Computed values

| crystal | system | theory | mean bond length from Sn to hydroxide [Å] | mean bond length from Sn to water [Å] | mean number of hydrogen bonds donated to the outer waters | mean number of hydrogen bonds accepted from the outer waters |
|---|---|---|---|---|---|---|
| [Sn(OH)5(H2O)]- in aqueous media | singlet with an octahedral ligand arrangement | B3LYP-D4/C-PCM with 12 explicit outer waters | 2.073 | 2.249 | 6.5 | 9 |